At the DFT (r2SCAN) level, Ag at the Σ3 (112)[1-10] symmetric tilt grain boundary in fcc Ir (most stable site, one solute atom per 0.72 nm²) shows a shortest Ag-Ir distance from the solute of 2.70 Å, a Bader charge of the Ag solute of 0.21 e and a Voronoi volume of the Ag solute of 16.2 Å³.